Calculated properties

V4O7 (P-1)
functional: r2SCAN+U
E_form: -2.51 eV atom⁻¹
expt.: formation enthalpy -631 kcal/mol (298 K)

orthorhombic K2ZrO3 (Pnma)
functional: r2SCAN meta-GGA
E_form: -2.69 eV atom⁻¹

FeWN2 (P63/mmc)
functional: r2SCAN meta-GGA
E_form: -0.40 eV atom⁻¹

monoclinic Bi3InSe6 (Pm)
functional: r2SCAN+rVV10
E_form: -0.49 eV atom⁻¹

Dy3Cu4Sn4 (Immm)
functional: r2SCAN meta-GGA
E_form: -0.57 eV atom⁻¹

tetragonal NiZnAl4 (I41/amd)
functional: r2SCAN meta-GGA
E_form: -0.27 eV atom⁻¹

NbRhSi (Pnma)
functional: r2SCAN+rVV10
E_form: -0.94 eV atom⁻¹

orthorhombic InB3O6 (Ibam)
functional: HSE06 hybrid DFT
E_form: -2.21 eV atom⁻¹

CsCl-type LaCd (Pm-3m)
functional: r2SCAN meta-GGA
E_form: -0.37 eV atom⁻¹

orthorhombic La2PuO6 (Immm)
functional: r2SCAN meta-GGA
E_form: -3.31 eV atom⁻¹

SnV4O12 (C2)
functional: HSE06 hybrid DFT
E_form: -2.22 eV atom⁻¹

rhombohedral Sm3TmO6 (R-3)
functional: HSE06 hybrid DFT
E_form: -3.63 eV atom⁻¹

tetragonal ScPt6Sb (P4/mmm)
functional: r2SCAN meta-GGA
E_form: -0.66 eV atom⁻¹

TiZnGa2 (P4/mmm)
functional: r2SCAN meta-GGA
E_form: -0.41 eV atom⁻¹

trigonal CaZn4Te5 (P3m1)
functional: r2SCAN+rVV10
E_form: -0.69 eV atom⁻¹

orthorhombic Ti5Rh6Al (Immm)
functional: r2SCAN meta-GGA
E_form: -0.89 eV atom⁻¹